Simulation summary

r²SCAN+rVV10 predicts that GeOSe (P21/c) has an electrons per atom (filled shells, Se 4p) of 4.3 and a band centre from the valence band top (filled shells, Se 4p) of -1.83 eV. r²SCAN gives Ca2PdCu3Sb4 (P-4m2) an electrons per atom (filled shells, Sb 5p) of 4.0 and a band centre from the Fermi level (filled shells, Sb 5p) of -3.41 eV. r²SCAN gives TaNbInC (P-3m1) an electrons per atom (filled shells, In 5p) of 2.2, a band centre from the Fermi level (filled shells, In 5p) of -3.58 eV, an electrons per atom (filled shells, C 2p) of 3.2 and a band centre from the Fermi level (filled shells, C 2p) of -5.06 eV. r²SCAN+rVV10 gives NiIr3Sb12 (R-3) an electrons per atom (filled shells, Ni 3d) of 8.9, a band centre from the Fermi level (filled shells, Ni 3d) of -2.95 eV, an electrons per atom (filled shells, Ir 5d) of 8.1, a band centre from the Fermi level (filled shells, Ir 5d) of -3.75 eV, an electrons per atom (filled shells, Sb 5s) of 1.7 and a band centre from the Fermi level (filled shells, Sb 5s) of -10.10 eV. r²SCAN gives YPd4 (Imma) an electrons per atom (filled shells, Y 4d) of 1.9, a band centre from the Fermi level (filled shells, Y 4d) of -2.69 eV, an electrons per atom (filled shells, Pd 4d) of 9.3 and a band centre from the Fermi level (filled shells, Pd 4d) of -2.50 eV. r²SCAN gives SrAu4Al8Si (I4/mmm) an electrons per atom (filled shells, Au 5d) of 9.5, a band centre from the Fermi level (filled shells, Au 5d) of -6.18 eV, an electrons per atom (filled shells, Al 3p) of 2.2, a band centre from the Fermi level (filled shells, Al 3p) of -3.82 eV, an electrons per atom (filled shells, Si 3p) of 3.4 and a band centre from the Fermi level (filled shells, Si 3p) of -3.14 eV. r²SCAN+rVV10 predicts that C13H12Cl2N4OPb (P-1) has an electrons per atom (filled shells, Cl 3p) of 5.6 and a band centre from the valence band top (filled shells, Cl 3p) of -1.50 eV. r²SCAN gives LaPt2GaAl (P4/nmm) an electrons per atom (filled shells, La 5d) of 2.1, a band centre from the Fermi level (filled shells, La 5d) of -2.71 eV, an electrons per atom (filled shells, La 4f) of 0.2, a band centre from the Fermi level (filled shells, La 4f) of -2.06 eV, an electrons per atom (filled shells, Pt 5d) of 9.0 and a band centre from the Fermi level (filled shells, Pt 5d) of -3.72 eV.